Computed values

| compound | symmetry | case | functional | result |
|---|---|---|---|---|
| Cu<sub>2</sub>AuIn intermetallic | F-43m | at p = 12 GPa | PBEsol | lattice constant a 6.105 Å; density 12.81 g/cm³; mean distance to the nearest neighbour 2.643 Å; shortest distance from In to its first shell of neighbours 2.643 Å; longest distance from In to its first shell of neighbours 2.643 Å; change in volume -7.049 % |
| Y<sub>2</sub>OTe<sub>2</sub> | P-6m2 | uniaxial strain ε = -2% along [0001] | r2SCAN | lattice constant a 4.014 Å; lattice constant c 9.813 Å; density 5.445 g/cm³; mean distance to the nearest neighbour 2.723 Å; shortest distance from Te to its first shell of neighbours 2.994 Å; longest distance from Te to its first shell of neighbours 3.011 Å |
| lithium manganese thallium oxide (Li<sub>3</sub>Mn<sub>5</sub>Tl<sub>4</sub>O<sub>12</sub>) | C2/m | - | PBE+U | lattice constant a 5.629 Å; lattice constant b 9.754 Å; lattice constant c 10.96 Å; β of the conventional cell 100.5 ° |
| GaB<sub>5</sub>As<sub>6</sub> | Pmm2 | - | r2SCAN | lattice constant a 3.472 Å; lattice constant b 10.51 Å; lattice constant c 4.943 Å; density 5.280 g/cm³; mean distance to the nearest neighbour 2.105 Å; shortest distance from As to its first shell of neighbours 2.058 Å |